Q: What does rev-vdW-DF2 give for the band of the antisymmetric Hf-N stretch of N bonded to two C and Hf (mixed with the rock of CH3 bonded to N; symmetric N-C stretch of CH3 bonded to N; one mode per cell) at the reacting site after the step Zn-O-H* + Hf(NMe2)4 → Zn-O-Hf(NMe2)3* + HNMe2 (earlier: ZnMe2 binds at O-H and loses Me as CH4, then H2O replaces the grafted group's Me with OH, releasing CH4) on α-cristobalite SiO2(101) with a single-silanol density of 4.9 nm⁻² (1.6 nm² cell) (remark: not checked against measurements; the product may have lower forms)?
A: The out-of-plane IR intensity per cell is 2.3 km/mol.